Compound & Symmetry & System & Method & E_form [eV] \\
\hline
Y₄Ga₂N & I4/mmm & neutral N vacancy, N-rich & DFT-r2SCAN & 3.96 \\
Hf₃NiPdPtAlSnSb & Cm & neutral Ni vacancy, Ni-rich & DFT-r2SCAN & 2.79 \\
La₂CuAlO₆ & R3̄ & neutral O vacancy, O-rich & DFT-r2SCAN & 2.13 \\
BaPdPt₂ & R3̄m & neutral Pd vacancy, Pd-rich & DFT-PBEsol & 0.80 \\
Tl₄RhRu₃O₁₄ & Pmna & neutral O vacancy, O-rich & DFT-r2SCAN & 0.54 \\
MgAlV4O8 & F-43m & neutral O vacancy, O-rich & DFT-r2SCAN & 5.77 \\
Cu2GeSe2S & Imm2 & neutral Cu vacancy, Cu-rich & DFT-r2SCAN & 0.42 \\
HgIn2S4 & Fd-3m & neutral In vacancy, In-rich & DFT-r2SCAN & 4.36 \\